compound & symmetry & system & functional & calculated smallest direct gap [eV] \\
\hline
Ga$_{6}$P$_{3}$As$_{2}$Sb & P1 & - & HSE & 1.283 \\
SnGeSi$_{2}$O$_{8}$ & Cmm2 & - & HSEsol & 3.951 \\
CsLuS$_{2}$ & R-3m & - & PBE0@PBE & 4.474 \\
InAl$_{2}$P$_{3}$ & P3m1 & - & GW (G₀W₀@LDA) & 2.512 \\
Na$_{3}$Cl$_{2}$Br & P-6m2 & ε$_{biax}$ = +1.5% in the (0001) plane & HSE06+D3(BJ) & 5.234 \\
CsScMo$_{2}$O$_{8}$ & P-3m1 & uniaxial strain ∥ [1-100]: +1% & LDA & 3.495 \\
Ba$_{2}$YBiO$_{6}$ & Fm-3m & at the lattice parameters of Ba$_{2}$YNbO$_{6}$ & r²SCAN & 3.243 \\
Hf$_{2}$PtNiGe$_{2}$ & P-4m2 & - & GW (G₀W₀@PBE) & 1.085 \\
ZrSn$_{2}$GeSi$_{2}$N$_{8}$ & Pm & - & HSE & 2.645 \\
BiI3 & - & sheet & LAK & 3.068 \\
Ga$_{5}$AlN$_{6}$ & Cm & - & r²SCAN & 2.707 \\
SnSiO$_{4}$ & P2$_{1}$ & ε$_{biax}$ = +1% in the (001) plane & HSE06@PBE & 4.992 \\